AlMe3 adsorbed on GaN(0001), with H on three in four of the top Ga atoms, coverage 0.95 per nm², intact by r²SCAN+rVV10 (remark: the slab has an unscreened polarization field; a bond of the surface opens) => E_def,surf 1.17 eV, deformation energy of the adsorbate 2.05 eV, interaction energy of the deformed adsorbate and surface -4.95 eV, nonlocal vdW term of the adsorption energy -0.48 eV
Ti(OMe)4 adsorbed on fluorinated monoclinic HfO2(-111), with 18.3 F per nm², undissociated, 0.76 molecules/nm² by r²SCAN+rVV10 (remark: the surface is metastable, as it has a lower form; a bond of the surface opens) => E_def,surf 2.52 eV, deformation energy of the adsorbate 1.35 eV, interaction energy of the deformed adsorbate and surface -6.31 eV, nonlocal vdW term of the adsorption energy -0.60 eV
SiMe3(NMe2) adsorbed on Si(111), with one CH3 on each top Si atom, undissociated, 0.87 molecules/nm² by r²SCAN+rVV10 => E_def,surf 0.01 eV, deformation energy of the adsorbate 0.01 eV, interaction energy of the deformed adsorbate and surface -0.45 eV, nonlocal vdW term of the adsorption energy -0.32 eV
AlMe3 adsorbed on bare α-Al2O3(1-102), undissociated, 0.82 molecules/nm² by r²SCAN+rVV10 => E_def,surf 0.73 eV, deformation energy of the adsorbate 1.25 eV, interaction energy of the deformed adsorbate and surface -4.63 eV, nonlocal vdW term of the adsorption energy -0.45 eV
imidazole adsorbed on amorphous SiO2 with 4.1 F per nm², coverage 0.69 per nm², intact by r²SCAN+rVV10 (remark: distant slab atoms move, so it may depend on the cell's size; one small patch, and a learned potential made the glass; the surface is metastable, as it has a lower form) => E_def,surf 2.33 eV, deformation energy of the adsorbate 0.07 eV, interaction energy of the deformed adsorbate and surface -3.57 eV, nonlocal vdW term of the adsorption energy -0.37 eV
CH3 on an initially clean (110) surface of RuAl, undissociated, 1.00 molecules/nm² by r²SCAN+rVV10 => E_def,surf 0.06 eV, deformation energy of the adsorbate 0.56 eV, interaction energy of the deformed adsorbate and surface -2.79 eV, nonlocal vdW term of the adsorption energy -0.18 eV, change in zero-point energy upon adsorption 0.10 eV, maximum adsorbate vibrational wavenumber (harmonic approximation) 2996 cm-1
EtI adsorbed on β-Si3N4(0001) with 6.0 F and 6.0 NH per nm², coverage 0.67 per nm², intact by r²SCAN+rVV10 => E_def,surf 0.02 eV, deformation energy of the adsorbate 0.00 eV, interaction energy of the deformed adsorbate and surface -0.47 eV, nonlocal vdW term of the adsorption energy -0.26 eV
H2S adsorbed on fluorinated wurtzite ZnO(0001), with 5.6 bridging F per nm², undissociated, 0.92 molecules/nm² by r²SCAN+rVV10 (remark: the slab has an unscreened polarization field; at best metastable, as a reacted form is lower in r2SCAN+rVV10) => E_def,surf 0.40 eV, deformation energy of the adsorbate 0.01 eV, interaction energy of the deformed adsorbate and surface -1.23 eV, nonlocal vdW term of the adsorption energy -0.18 eV, change in zero-point energy upon adsorption 0.09 eV, maximum adsorbate vibrational wavenumber (harmonic approximation) 2628 cm-1
1,3-cyclohexadiene adsorbed on bare Cu(111), undissociated, 1.14 molecules/nm² by r²SCAN+rVV10 => E_def,surf 0.18 eV, deformation energy of the adsorbate 0.67 eV, interaction energy of the deformed adsorbate and surface -1.85 eV, nonlocal vdW term of the adsorption energy -0.59 eV
SiCl4 adsorbed on hydroxylated rutile SnO2(110), with 4.7 terminal OH and 4.7 bridging OH per nm², undissociated, 0.78 molecules/nm² by r²SCAN+rVV10 => E_def,surf 0.01 eV, deformation energy of the adsorbate 0.00 eV, interaction energy of the deformed adsorbate and surface -0.47 eV, nonlocal vdW term of the adsorption energy -0.33 eV, change in zero-point energy upon adsorption 0.01 eV, maximum adsorbate vibrational wavenumber (harmonic approximation) 612 cm-1
HF(ads) on clean Ir(111), undissociated, 0.98 molecules/nm² by r²SCAN+rVV10 => E_def,surf 0.00 eV, deformation energy of the adsorbate 0.01 eV, interaction energy of the deformed adsorbate and surface -0.24 eV, nonlocal vdW term of the adsorption energy -0.10 eV, change in zero-point energy upon adsorption 0.02 eV, maximum adsorbate vibrational wavenumber (harmonic approximation) 3826 cm-1
CF on an initially clean (100) surface of TiN, undissociated, 0.86 molecules/nm² by r²SCAN+rVV10 (remark: at best metastable, as a reacted form is lower in r2SCAN+rVV10) => E_def,surf 0.48 eV, deformation energy of the adsorbate 0.37 eV, interaction energy of the deformed adsorbate and surface -4.35 eV, nonlocal vdW term of the adsorption energy -0.16 eV, change in zero-point energy upon adsorption 0.09 eV, maximum adsorbate vibrational wavenumber (harmonic approximation) 1040 cm-1